First-principles data

amorphous InGaZnO₄ cooled from the melt at 3 K/ps, H atom (neighbours Zn at 1.65 Å (which has 3 O), Ga at 1.76 Å (3 O); nearest O at 2.73 and 2.75 Å; H at 2.27 Å) at an O vacancy holding two H (charge 0; as two H on metals; the missing O was bonded to 2 In, 1 Ga and 1 Zn; nearest metals Ga at 1.7 Å, Zn at 2.0 Å, In at 2.2 Å, In at 2.6 Å and Zn at 3.3 Å)
functional: LAK on r2SCAN geometries
remark: such values missed their lab check, which had only other elements; a learned potential made the glass
²H quadrupole coupling constant C_Q: 0.058 MHz
quadrupole asymmetry parameter η: 0.43

a-Ga-Zn-O (cation ratio Ga:Zn = 5:1), H atom (neighbours Ga at 1.63 Å (which has 2 O), Ga at 1.70 Å (5 O); nearest O at 2.37 and 2.51 Å) at an O vacancy holding one H (charge -1; as H on metal; the missing O was bonded to 3 Ga; nearest metals Ga at 1.3 Å, Ga at 2.0 Å, Ga at 2.4 Å, Ga at 3.0 Å and Ga at 3.5 Å)
functional: DFT-r2SCAN
remark: such values missed their lab check, which had only other elements; a learned potential made the glass; metals trap two of the electrons, and in HSE06 such forms are almost never as stable as charge +1
²H quadrupole coupling constant C_Q: 0.107 MHz
quadrupole asymmetry parameter η: 0.09

amorphous In-Ga-Zn-O (In:Ga:Zn = 1:1:2), H atom (of a hydroxyl; nearest O at 0.968 and 2.60 Å; its O has Ga at 1.91 Å (which has 4 O), Zn at 2.00 Å (4 O)) at interstitial H (charge +1; as a hydroxyl; nearest metals Ga at 2.4 Å, Zn at 2.5 Å, Ga at 3.2 Å, In at 3.3 Å and In at 3.6 Å)
functional: LAK on r2SCAN geometries
remark: such values missed their lab check, which had only other elements; a learned potential made the glass
²H quadrupole coupling constant C_Q: 0.297 MHz
quadrupole asymmetry parameter η: 0.06

amorphous In-Ga-Zn-O (In:Ga:Zn = 10:1:1), H atom (neighbours In at 1.92 Å (which has 5 O), In at 1.98 Å (5 O); nearest O at 2.46 and 2.51 Å) at interstitial H (charge -1; as H on metal; nearest metals In at 1.9 Å, In at 2.0 Å, Ga at 2.8 Å, Ga at 3.0 Å and In at 3.1 Å)
functional: DFT-r2SCAN
remark: such values missed their lab check, which had only other elements; a learned potential made the glass; usually not the lowest form at this charge
²H quadrupole coupling constant C_Q: 0.031 MHz
quadrupole asymmetry parameter η: 0.87